Computed values

formula  symmetry  system  theory  remark  result
tungstenite (tungsten disulfide)  P6_3/mmc  titanium substituting for tungsten (TiW)  r2SCAN+rVV10 with HSE06 band edges  this method missed its lab check on levels  E_ZPL (hole capture, initial charge -2) 0.85 eV; lattice relaxation energy for hole capture by the -2 charge state 0.01 eV; free-to-bound emission linewidth at 300 K (hole capture in charge state -2) 0.06 eV
HfZrO4  P-1  interstitial W, an ordered alloy  DD-RSH-CAM  a lower state may be missing; this method missed its lab check on levels  E_ZPL (electron capture, initial charge +4) 3.48 eV; structural relaxation energy after a defect of charge +4 captures an electron 0.97 eV; ⟨ħω⟩ (e⁻ capture, initial q = +4) 68 meV; HR factor S, lower limit (e⁻ capture, charge state +4) 14.1; classical ΔE_b for nonradiative electron capture at charge +4 1.63 eV; peak emission energy E_em for electron capture at charge +4 (if radiative) 2.51 eV
α-arsenic selenide  -  fluorine interstitial defect (F_i)  r2SCAN+rVV10 with HSE06 band edges  a lower state may be missing  E_ZPL (electron capture, initial charge 0) 1.42 eV; structural relaxation energy after a defect of charge 0 captures an electron 0.32 eV; ⟨ħω⟩ (e⁻ capture, initial q = 0) 26 meV; HR factor S, lower limit (e⁻ capture, charge state 0) 12.5; classical ΔE_b for nonradiative electron capture at charge 0 0.92 eV; emission FWHM at 300 K for electron capture in charge state 0 0.32 eV
periclase (magnesium oxide)  -  phosphorus substituting for oxygen (PO)  HSE06  not checked against measurements  E_ZPL (electron capture, initial charge 0) 3.40 eV; structural relaxation energy after a defect of charge 0 captures an electron 1.16 eV; ⟨ħω⟩ (e⁻ capture, initial q = 0) 73 meV; HR factor S, lower limit (e⁻ capture, charge state 0) 15.8; classical ΔE_b for nonradiative electron capture at charge 0 1.09 eV; peak emission energy E_em for electron capture at charge 0 (if radiative) 2.24 eV
cristobalite-like germanium diselenide  I-42d  fluorine substituting for selenium (FSe)  DD-RSH-CAM  this method missed its lab check on levels  E_ZPL (electron capture, initial charge 0) 1.40 eV; structural relaxation energy after a defect of charge 0 captures an electron 0.70 eV; ⟨ħω⟩ (e⁻ capture, initial q = 0) 25 meV; HR factor S, lower limit (e⁻ capture, charge state 0) 28.2; classical ΔE_b for nonradiative electron capture at charge 0 0.17 eV; peak emission energy E_em for electron capture at charge 0 (if radiative) 0.70 eV
2H-tungsten diselenide  -  beryllium substituting for tungsten (BeW)  r2SCAN+rVV10 with HSE06 band edges  a lower state may be missing  E_ZPL (hole capture, initial charge -2) 0.97 eV
cubic yttria  -  fluorine substituting for oxygen (FO)  HSE06  a lower state may be missing; this method missed its lab check on levels  E_ZPL (hole capture, initial charge 0) 5.06 eV; lattice relaxation energy for hole capture by the 0 charge state 1.24 eV; average phonon energy ⟨ħω⟩ for hole trapping at a defect of charge 0 50 meV; lower bound on the HR factor for hole capture at charge 0 24.5; classical barrier height E_b for nonradiative h⁺ capture at q = 0 2.95 eV; emission peak energy for radiative hole capture in charge state 0 3.82 eV
bixbyite In2O3  Ia-3  Ag on In's site, on the 24d site with 6 O neighbours at a mean 2.19 Å  r2SCAN with HSE06 band edges  -  E_ZPL (electron capture, initial charge +1) 1.43 eV; structural relaxation energy after a defect of charge +1 captures an electron 0.73 eV; ⟨ħω⟩ (e⁻ capture, initial q = +1) 51 meV; HR factor S, lower limit (e⁻ capture, charge state +1) 14.3; classical ΔE_b for nonradiative electron capture at charge +1 0.17 eV; emission FWHM at 300 K for electron capture in charge state +1 0.52 eV
diamond-cubic germanium  -  carbon interstitial defect (C_i)  HSE06  an unsure finite-size correction; a lower state may be missing; a charge may not be stable; this method missed its lab check on levels  E_ZPL (electron capture, initial charge +1) 0.41 eV
ferroelectric LiTaO3  R3c  Si on Ta's site  r2SCAN with HSE06 band edges  this method missed its lab check on levels  E_ZPL (electron capture, initial charge 0) 4.16 eV; structural relaxation energy after a defect of charge 0 captures an electron 1.34 eV; ⟨ħω⟩ (e⁻ capture, initial q = 0) 65 meV; HR factor S, lower limit (e⁻ capture, charge state 0) 20.6; classical ΔE_b for nonradiative electron capture at charge 0 1.48 eV; emission FWHM at 300 K for electron capture in charge state 0 0.75 eV
sinoite (disilicon dinitride oxide)  -  bismuth substituting for silicon (BiSi)  r2SCAN with HSE06 band edges + a polaron self-interaction correction  a charge may not be stable; this method missed its lab check on levels  E_ZPL (electron capture, initial charge 0) 3.85 eV; structural relaxation energy after a defect of charge 0 captures an electron 1.09 eV; ⟨ħω⟩ (e⁻ capture, initial q = 0) 76 meV; classical ΔE_b for nonradiative electron capture at charge 0 1.73 eV; emission FWHM at 300 K for electron capture in charge state 0 0.72 eV
C  Fd-3m  Pd on C's site  r2SCAN with HSE06 band edges  -  E_ZPL (electron capture, initial charge +1) 2.83 eV; structural relaxation energy after a defect of charge +1 captures an electron 0.31 eV; ⟨ħω⟩ (e⁻ capture, initial q = +1) 91 meV; HR factor S, lower limit (e⁻ capture, charge state +1) 3.5; classical ΔE_b for nonradiative electron capture at charge +1 5.03 eV; emission FWHM at 300 K for electron capture in charge state +1 0.41 eV
CuAu-I GaAlAs2  -  phosphorus substituting for aluminum (PAl), atomically ordered alloy  HSE06  a charge may not be stable  E_ZPL (electron capture, initial charge +2) 0.99 eV; structural relaxation energy after a defect of charge +2 captures an electron 0.20 eV; ⟨ħω⟩ (e⁻ capture, initial q = +2) 28 meV; HR factor S, lower limit (e⁻ capture, charge state +2) 7.3; classical ΔE_b for nonradiative electron capture at charge +2 0.76 eV; peak emission energy E_em for electron capture at charge +2 (if radiative) 0.79 eV
wurtzite gallium nitride  P6_3mc  molybdenum substituting for gallium (MoGa)  r2SCAN with HSE06 band edges  -  E_ZPL (electron capture, initial charge +2) 1.81 eV; structural relaxation energy after a defect of charge +2 captures an electron 0.51 eV; ⟨ħω⟩ (e⁻ capture, initial q = +2) 79 meV; HR factor S, lower limit (e⁻ capture, charge state +2) 6.5; classical ΔE_b for nonradiative electron capture at charge +2 0.82 eV; emission FWHM at 300 K for electron capture in charge state +2 0.50 eV
zincite (zinc oxide)  -  iridium substituting for zinc (IrZn)  DD-RSH-CAM  -  E_ZPL (electron capture, initial charge +3) 2.40 eV; structural relaxation energy after a defect of charge +3 captures an electron 1.27 eV; ⟨ħω⟩ (e⁻ capture, initial q = +3) 83 meV; HR factor S, lower limit (e⁻ capture, charge state +3) 15.3; classical ΔE_b for nonradiative electron capture at charge +3 0.25 eV; peak emission energy E_em for electron capture at charge +3 (if radiative) 1.13 eV
silicon carbodiimide nitride  Aea2  boron interstitial defect (B_i)  r2SCAN with HSE06 band edges  a lower state may be missing  E_ZPL (electron capture, initial charge +1) 2.95 eV; structural relaxation energy after a defect of charge +1 captures an electron 1.42 eV; ⟨ħω⟩ (e⁻ capture, initial q = +1) 104 meV; HR factor S, lower limit (e⁻ capture, charge state +1) 13.6; classical ΔE_b for nonradiative electron capture at charge +1 0.42 eV; emission FWHM at 300 K for electron capture in charge state +1 0.92 eV